We ran AM05 on KBe₄As₃ (space group P4/mmm) and found that its energy of formation is -0.22 eV per atom.